Simulation summary

1. Ru(0001)-(2×2) with 0.25 ML of O in hcp sites, surface Ru atom (bonded to O and 9 Ru, and to Cl of the adsorbate; 1.1 Å below the adsorbate-free surface's top heavy atom; one of 2 alike) beside intact adsorbed ZrCl4, coverage = 0.99/nm2: r²SCAN on r²SCAN+rVV10 geometries ground-state Bader charge of Ru 0.31 e, Bader atomic charge q(Ru) in the core-hole final state, hole charge counted -0.01 e